Simulation summary

Ge on Si's site next to interstitial Cu in diamond cubic Si (Fd-3m) (net spin 0 μB at charge +1 and 1 μB at charge 0) was studied in HISS (remark: depends on the cell's size; such values missed their lab check), where its Franck–Condon energy EFC in final charge state +1, from the ground-state geometry of initial charge state 0 equals 0.01 eV, its Huang-Rhys parameter for charge state +1, from the relaxed geometry of charge state 0 equals 0.23, its effective phonon energy ħΩ in charge state +1, along the +1/0 configuration coordinate equals 37 meV, its Franck–Condon energy EFC in final charge state 0, from the ground-state geometry of initial charge state +1 equals 0.01 eV, its Huang-Rhys parameter for charge state 0, from the relaxed geometry of charge state +1 equals 0.23 and its effective phonon energy ħΩ in charge state 0, along the +1/0 configuration coordinate equals 36 meV.
Within HSE06 hybrid DFT, a substitutional Pd impurity at the Al site in luzonite Ga3AlAs4 (atomically ordered alloy) (remark: unreliable, as a larger cell changes the relaxation energy greatly) is found to have a relaxation energy E_rel (electron capture, initial charge 0) of 0.17 eV and a ⟨ħω⟩ (e⁻ capture, initial q = 0) of 20 meV.
Ga on Zn's site next to interstitial O in InGaZnO4 (P2/m) (with its cations ordered, net spin 0 μB at charge +1 and 1 μB at charge 0, in a metastable form at charge +1) was studied in r2SCAN meta-GGA (remark: one charge is never the lowest (negative U); the pair isn't bound at some charges; from an extrapolated curve; such values missed their lab check), where its Franck–Condon energy EFC in final charge state +1, from the ground-state geometry of initial charge state 0 equals 1.71 eV and its Franck–Condon energy EFC in final charge state 0, from the ground-state geometry of initial charge state +1 equals 3.45 eV.
Within DD-r2SCAN, a vacancy on the Si sublattice next to a substitutional Mg impurity at the Si site in 4H-SiC (Si(h) and Si(k) sites, total magnetization 2 μ_B (q = -2) and 3 μ_B (q = -3)) (remark: the same atoms are lower as another defect; the spin is unsure; may be a broken-symmetry spin state; the pair isn't bound at some charges; such values missed their lab check) is found to have a Franck–Condon energy EFC in final charge state -2, from the ground-state geometry of initial charge state -3 of 0.26 eV, a Huang-Rhys parameter for charge state -2, from the relaxed geometry of charge state -3 of 3.8, an effective phonon energy ħΩ in charge state -2, along the -2/-3 configuration coordinate of 55 meV, a Franck–Condon energy EFC in final charge state -3, from the ground-state geometry of initial charge state -2 of 0.25 eV, a Huang-Rhys parameter for charge state -3, from the relaxed geometry of charge state -2 of 3.7 and an effective phonon energy ħΩ in charge state -3, along the -2/-3 configuration coordinate of 54 meV.
A vacancy on the O sublattice next to a substitutional Mg impurity at the Hf site in HfZrO4 (Pc) (at an O site coordinated by 2 Hf and 1 Zr (mean distance 2.11 Å), magnetic moment 0 μB in charge state 0 and 1 μB in charge state -1) was studied in HISS (remark: such values missed their lab check), where its Franck–Condon energy EFC in final charge state 0, from the ground-state geometry of initial charge state -1 equals 1.25 eV, its Huang-Rhys parameter for charge state 0, from the relaxed geometry of charge state -1 equals 35, its effective phonon energy ħΩ in charge state 0, along the 0/-1 configuration coordinate equals 30 meV, its Franck–Condon energy EFC in final charge state -1, from the ground-state geometry of initial charge state 0 equals 1.17 eV, its Huang-Rhys parameter for charge state -1, from the relaxed geometry of charge state 0 equals 33 and its effective phonon energy ħΩ in charge state -1, along the 0/-1 configuration coordinate equals 30 meV.
An O self-interstitial in monoclinic ZrO2 (spin magnetic moments of 0 and 1 μB in charge states +2 and +1, respectively) was studied in HISS (remark: a lower electronic state was found; one charge is never the lowest (negative U); such values missed their lab check), where its Franck–Condon energy EFC in final charge state +2, from the ground-state geometry of initial charge state +1 equals 2.31 eV, its Huang-Rhys parameter for charge state +2, from the relaxed geometry of charge state +1 equals 33, its effective phonon energy ħΩ in charge state +2, along the +2/+1 configuration coordinate equals 69 meV, its Franck–Condon energy EFC in final charge state +1, from the ground-state geometry of initial charge state +2 equals 4.39 eV, its Huang-Rhys parameter for charge state +1, from the relaxed geometry of charge state +2 equals 130 and its effective phonon energy ħΩ in charge state +1, along the +2/+1 configuration coordinate equals 33 meV.
Cr on Zn's site in wurtzite ZnO (P63mc) (net spin 2 μB at charge +2 and 3 μB at charge +1) was studied in DD-r2SCAN (remark: such values missed their lab check), where its Franck–Condon energy EFC in final charge state +2, from the ground-state geometry of initial charge state +1 equals 1.30 eV, its Huang-Rhys parameter for charge state +2, from the relaxed geometry of charge state +1 equals 27, its effective phonon energy ħΩ in charge state +2, along the +2/+1 configuration coordinate equals 45 meV, its Franck–Condon energy EFC in final charge state +1, from the ground-state geometry of initial charge state +2 equals 1.39 eV, its Huang-Rhys parameter for charge state +1, from the relaxed geometry of charge state +2 equals 31 and its effective phonon energy ħΩ in charge state +1, along the +2/+1 configuration coordinate equals 43 meV.
Within HISS, a substitutional W impurity at the Ti site in rutile (TiO2) (spin magnetic moments of 0 and 1 μB in charge states +2 and +1, respectively) (remark: depends on the cell's size; such values missed their lab check) is found to have a Franck–Condon energy EFC in final charge state +2, from the ground-state geometry of initial charge state +1 of 1.13 eV, a Huang-Rhys parameter for charge state +2, from the relaxed geometry of charge state +1 of 24, an effective phonon energy ħΩ in charge state +2, along the +2/+1 configuration coordinate of 41 meV and an effective phonon energy ħΩ in charge state +1, along the +2/+1 configuration coordinate of 39 meV.
A substitutional La impurity at the Hf site in hafnon (HfSiO4) (spin magnetic moments of 2 and 1 μB in charge states +1 and 0, respectively) was studied in r2SCAN meta-GGA (remark: less sure for a partly filled level; one charge would lose its carrier to a band; depends on the cell's size; such values missed their lab check), where its Franck–Condon energy EFC in final charge state +1, from the ground-state geometry of initial charge state 0 equals 0.32 eV, its Huang-Rhys parameter for charge state +1, from the relaxed geometry of charge state 0 equals 3.8, its effective phonon energy ħΩ in charge state +1, along the +1/0 configuration coordinate equals 28 meV, its Franck–Condon energy EFC in final charge state 0, from the ground-state geometry of initial charge state +1 equals 0.33 eV, its Huang-Rhys parameter for charge state 0, from the relaxed geometry of charge state +1 equals 4.0 and its effective phonon energy ħΩ in charge state 0, along the +1/0 configuration coordinate equals 32 meV.
A substitutional Ni impurity at the Sn site in cassiterite (SnO2) (overall spin moment 0 μB when the defect charge is 0, 1 μB when it is -1, metastable arrangement when it is -1) was studied in HISS (remark: a lower electronic state was found; such values missed their lab check), where its Franck–Condon energy EFC in final charge state 0, from the ground-state geometry of initial charge state -1 equals 0.98 eV, its Huang-Rhys parameter for charge state 0, from the relaxed geometry of charge state -1 equals 19, its effective phonon energy ħΩ in charge state 0, along the 0/-1 configuration coordinate equals 44 meV, its Franck–Condon energy EFC in final charge state -1, from the ground-state geometry of initial charge state 0 equals 1.05 eV, its Huang-Rhys parameter for charge state -1, from the relaxed geometry of charge state 0 equals 21 and its effective phonon energy ħΩ in charge state -1, along the 0/-1 configuration coordinate equals 44 meV.
Within r2SCAN meta-GGA, a substitutional P impurity at the Si site next to a substitutional P impurity at the Si site in low quartz (SiO2) (spin magnetic moments of 0 and 1 μB in charge states +2 and +1, respectively) (remark: one charge is never the lowest (negative U); the pair isn't bound at some charges; from an extrapolated curve; such values missed their lab check) is found to have a Franck–Condon energy EFC in final charge state +1, from the ground-state geometry of initial charge state +2 of 3.85 eV.
A N antisite on the B site in BN (F-43m) (spin magnetic moments of 0 and 1 μB in charge states 0 and -1, respectively) was studied in HSE06 hybrid DFT (remark: a lower electronic state was found; from an extrapolated curve; such values missed their lab check), where its Franck–Condon energy EFC in final charge state -1, from the ground-state geometry of initial charge state 0 equals 2.34 eV and its Huang-Rhys parameter for charge state -1, from the relaxed geometry of charge state 0 equals 29.